According to PET-OMat-S+D3(BJ) (machine-learned potential), CdGa<sub>4</sub>P<sub>4</sub>Se (space group R3m) has a formation energy from the elements of -0.39 eV per atom.
According to r2SCAN+D3(BJ), Mg<sub>2</sub>CdZnO<sub>4</sub> (magnesium cadmium zinc oxide) (space group I-42m) ((001) in-plane biaxial strain of +0.8%) has a static dielectric constant ε<sub>0</sub> of 7.3.
At the DFT-PBEsol level, Cu<sub>6</sub>Zn<sub>2</sub>N (copper zinc nitride) (space group Fm-3m) shows an electrical resistivity at 300 K of 50.1 μΩ cm.
At the ωB97X level, Na3AuSe2 (space group R-3c) shows a theoretical energy gap of 7.35 eV.